Simulation summary

| formula | system | method | remark | result |
|---|---|---|---|---|
| single-layer h-BN/Cu3Au(111) | - | r²SCAN+rVV10 | - | unrelaxed work of separation W_sep 0.404 J/m²; interfacial spacing 3.341 Å; WF of the contact 5.043 eV; sheet-induced vacuum level shift -0.765 eV |
| W dopant on the interfacial Ti site of the TiSi(111)/Si(001) contact | sheet concentration of 1.12×10¹⁴ atoms/cm² | DFT (r2SCAN) | an idealized interface; this method failed its lab check | energy of an interstitial in bulk Si relative to the main interface site 3.91 eV; ΔE (substituting for Ti in TiSi atomic layer 2, relative to the main interface site) 0.00 eV; energy difference (Ti site in the 3rd atomic plane of TiSi minus main interface site) 0.20 eV; energy for Ti-site substitution in the TiSi interior with respect to the main interfacial site 0.49 eV |
| MoTeS on PtSSe | - | HSE06 with r²SCAN's spin-orbit shift | - | theoretical bandgap of the bottom layer 2.111 eV; theoretical bandgap of the top layer 1.490 eV |
| Al0.8125Ga0.1875P/In0.6875Ga0.3125P heterojunction grown on AlAs0.375P0.625(001) | - | HSE06 with spin–orbit coupling | - | conduction-band edge of the second layer above that of the first layer 0.208 eV; valence-band edge of the first layer above that of the second layer -0.581 eV; theoretical bandgap of the first layer 2.085 eV; theoretical bandgap of the second layer 1.712 eV |
| film of Pbcn MgNb2O6(110) on I41/a CaZnF4(001) | - | r²SCAN+rVV10 | - | ideal work of separation 1.15 J/m²; minimum atom–atom distance between film and substrate 1.93 Å; interface dipole barrier -0.23 eV |
| film of I-42d CuInS2(103) on I-42d AgAlS2(103) | - | r²SCAN+rVV10 | - | work of separation W_sep 1.71 J/m²; d_min across the interface 2.27 Å; interface dipole potential step -0.75 eV |
| P4/mmm TiAlN2(001) [rock salt (100)] on Pnma GdAlO3(100) | - | r²SCAN+rVV10 | - | minimum atom–atom distance between film and substrate 1.80 Å; interface dipole barrier -0.22 eV |
| CuAu(101) bonded to BaO-terminated BaSnO3(001) | - | r²SCAN+rVV10 | this method failed a lab check: a work of adhesion's change between two substrates | ideal work of separation 0.78 J/m²; interfacial work of adhesion (bounded above by 2γ of the metal) 0.78 J/m²; contact angle 116 degrees |